Crystal & Symmetry & Method & Cell volume per atom [Å³/atom] \\
\hline
TiGe2O6 & P42/mnm & r²SCAN+rVV10 & 9.6 \\
CrSi2-type HfSn2 & - & DFT (r2SCAN) & 22.2 \\